DFT results

We ran PBE+U on LiV3O2F6 [P21/c] and found that its largest spin moment on one atom is 1.950 μB.